Calculated properties

NH2/NH-terminated β-Si3N4(0001) (6.0 NH2 nm⁻², 6.0 NH nm⁻²), gain peak (mostly the bend of NH bonded to Hf and Si) in the infrared difference spectrum (after less before, reacting groups only, field normal to the surface, 20 cm-1 line width) of the step N-Hf(NH2)(NEtMe)2* + NH3 → N-Hf(NH2)2(NEtMe)* + HNEtMe (earlier: Hf(NEtMe)4 binds at N-H and loses NEtMe as HNEtMe, then NH3 replaces the grafted group's NEtMe with NH2, releasing HNEtMe), A_cell = 1.5 nm² by r2SCAN+rVV10 (remark: not checked against measurements; the product may have lower forms) => IR intensity increase ΔI per cell, as one line of the same peak height 79 km/mol
Si(110) covered with hydrogen except at the reacting site, gain peak (mostly the Si-H stretch of SiH2 bonded to C and Ge) in the infrared difference spectrum (after less before, reacting groups only, field normal to the surface, 20 cm-1 line width) of the step SiH3CH3(g) → SiH2CH3* + H* (at two bonded surface atoms (bare Ge and bare Ge)), A_cell = 1.3 nm² by r2SCAN+rVV10 (remark: not checked against measurements; the product may have lower forms) => IR intensity increase ΔI per cell, as one line of the same peak height 3.9 km/mol
hydroxyl-terminated α-Al2O3(0001) (15.3 μ-OH/nm²), gain peak (mostly the O-H stretch of weakly hydrogen-bonded OH bonded to two Al; the higher in wavenumber of 2 such) in the infrared difference spectrum (after less before, reacting groups only, field normal to the surface, 20 cm-1 line width) of the step O-H* + HfBr4 → O-HfBr3* + HBr, A_cell = 1.4 nm² by r2SCAN+rVV10 (remark: not checked against measurements; the product may have lower forms) => IR intensity increase ΔI per cell, as one line of the same peak height 100 km/mol
amorphous SiO2 with 4.1 OH per nm², gain peak (mostly the O-H stretch of hydrogen-bonded OH bonded to Si) in the infrared difference spectrum (after less before, reacting groups only, field normal to the surface, 20 cm-1 line width) of the step O-H* + (O)2MoCl3* → (O)3MoCl2* + HCl (earlier: MoCl5 binds at O-H and loses Cl as HCl, then the grafted group loses Cl as HCl to another O-H), 1.5 nm² cell by r2SCAN+rVV10 (remark: not checked against measurements; one small patch, and a learned potential made the glass; noisy force constants; the product may have lower forms) => IR intensity increase ΔI per cell, as one line of the same peak height 8.5 km/mol
clean (111) surface of iridium, gain peak (mostly the C-H stretch of CH3 bonded to N) in the infrared difference spectrum (after less before, reacting groups only, field normal to the surface, 20 cm-1 line width) of the step Ti(NMe2)4 → Ti(NMe2)3* + NMe2*, A_cell = 1.0 nm² by r2SCAN+rVV10 (remark: not checked against measurements; the product may have lower forms) => IR intensity increase ΔI per cell, as one line of the same peak height 67 km/mol
clean (111) surface of aluminum, gain peak (mostly the rock of CH3 bonded to N; the 2nd highest in wavenumber of 3 such) in the infrared difference spectrum (after less before, reacting groups only, field normal to the surface, 20 cm-1 line width) of the step Hf(NMe2)4 → Hf(NMe2)3* + NMe2*, A_cell = 1.1 nm² by r2SCAN+rVV10 (remark: not checked against measurements; the product may have lower forms) => IR intensity increase ΔI per cell, as one line of the same peak height 6.7 km/mol
clean (110) surface of molybdenum, gain peak (mostly the symmetric stretch of H bonded to Mo and Si) in the infrared difference spectrum (after less before, reacting groups only, field normal to the surface, 20 cm-1 line width) of the step SiH3(NiPr2) → SiH3* + NiPr2*, A_cell = 1.1 nm² by r2SCAN+rVV10 (remark: not checked against measurements; the product may have lower forms) => IR intensity increase ΔI per cell, as one line of the same peak height 13 km/mol
H-covered 3C-SiC(001)-2×1, gain peak (mostly the Si-H stretch of SiH bonded to two C and Si) in the infrared difference spectrum (after less before, reacting groups only, field normal to the surface, 20 cm-1 line width) of the step CH3(g) + H* → CH4(g) (at a surface Si atom), A_cell = 1.5 nm² by r2SCAN+rVV10 (remark: not checked against measurements; the product may have lower forms) => IR intensity increase ΔI per cell, as one line of the same peak height 12 km/mol
Ru(0001) with a (2×2) O adlayer at quarter-monolayer coverage in hcp hollows, gain peak (mostly the antisymmetric C-H stretch of CH3 bonded to C) in the infrared difference spectrum (after less before, reacting groups only, field normal to the surface, 20 cm-1 line width) of the step ZnEt2 → ZnEt* + Et*, A_cell = 1.0 nm² by r2SCAN+rVV10 (remark: not checked against measurements; the product may have lower forms) => IR intensity increase ΔI per cell, as one line of the same peak height 20 km/mol
hydroxylated (-111)-oriented monoclinic HfO2 surface with 2.3 × 10¹⁴ terminal and 2.3 × 10¹⁴ bridging OH per cm², gain peak (mostly the antisymmetric deformation of CH3 bonded to C; the higher in wavenumber of 2 such) in the infrared difference spectrum (after less before, reacting groups only, field normal to the surface, 20 cm-1 line width) of the step O-H* + GaEt3 → O-GaEt2* + C2H6, A_cell = 1.3 nm² by r2SCAN+rVV10 (remark: not checked against measurements; the product may have lower forms) => IR intensity increase ΔI per cell, as one line of the same peak height 4.8 km/mol
Ge(110) covered with hydrogen except at the reacting site, gain peak (mostly the symmetric B-H stretch of BH2 bonded to two Ge) in the infrared difference spectrum (after less before, reacting groups only, field normal to the surface, 20 cm-1 line width) of the step B2H6(g) → BH3* + BH3(g) (at two bonded surface atoms (bare Ge and bare Ge)), A_cell = 1.4 nm² by r2SCAN+rVV10 (remark: not checked against measurements; the product may have lower forms) => IR intensity increase ΔI per cell, as one line of the same peak height 20 km/mol
sphalerite-type ZnS(110) with a 2:1 mix of molecular and dissociated (SH + H) H2S, totaling one molecule per surface Zn, gain peak (mostly the symmetric C-H stretch of CH3 bonded to Si) in the infrared difference spectrum (after less before, reacting groups only, field normal to the surface, 20 cm-1 line width) of the step S-H* + SiMe3(NMe2) → S-SiMe3* + HNMe2, A_cell = 1.2 nm² by r2SCAN+rVV10 (remark: not checked against measurements; the product may have lower forms) => IR intensity increase ΔI per cell, as one line of the same peak height 8.9 km/mol
bare InP(110), gain peak (mostly the umbrella of CH3 bonded to Si; the lower in wavenumber of 2 such) in the infrared difference spectrum (after less before, reacting groups only, field normal to the surface, 20 cm-1 line width) of the step SiMe3(NMe2) → SiMe3* + NMe2*, A_cell = 1.5 nm² by r2SCAN+rVV10 (remark: not checked against measurements; the product may have lower forms) => IR intensity increase ΔI per cell, as one line of the same peak height 3.3 km/mol
hydroxylated m-ZrO2(001) surface at a bridging OH coverage of 7.5 nm⁻², gain peak (mostly the O-H stretch of hydrogen-bonded OH bonded to two Zr) in the infrared difference spectrum (after less before, reacting groups only, field normal to the surface, 20 cm-1 line width) of the step O-H* + HfCl4 → O-HfCl3* + HCl, A_cell = 1.1 nm² by r2SCAN+rVV10 (remark: not checked against measurements; the product may have lower forms) => IR intensity increase ΔI per cell, as one line of the same peak height 2.1 km/mol